* AlB3P3As [Pm], Se_As, 1 in 8: r2SCAN substitution energy 1.2 eV